First-principles data

MgHfZrIn [P4/nmm] / r2SCAN / theoretical energy band gap 0.00 eV
ZnInAlSe₄ [I4̄] / r2SCAN+rVV10 / rigidity modulus 24.2 GPa / Young's modulus 61.2 GPa / Poisson's ratio σ 0.27 / density 4.93 g/cc / inverse volume compressibility 43.7 GPa / Ranganathan–Ostoja-Starzewski anisotropy index 1.1
La₂RhGe₆ [P3̄m1] / r2SCAN / shortest Rh–Ge bond length 2.54 Å / shortest La–Ge bond length 3.18 Å
Rb₂MgZnF₆ [P4/mmm] / HSE06 / theoretical energy band gap 7.67 eV
Sc₅MgIr₄ [P4/mmm] / r2SCAN / Bader partial charge averaged over Sc sites 1.55 e / Bader partial charge averaged over Ir sites -1.88 e
CaRu₂C₂ [Fddd] / r2SCAN / reflectance at 450 nm 47 % / reflectance at 550 nm 50 % / reflectance at 633 nm 49 % / reflectance at 650 nm 49 %
VMnAs [P4/nmm] / r2SCAN / Bader partial charge averaged over V sites 0.71 e / Bader partial charge averaged over Mn sites 0.70 e / Bader partial charge averaged over As sites -1.41 e
caesium manganate (Cs₂MnO₄) [Pnma] / r2SCAN+U / hole effective mass along b 3.2 m_e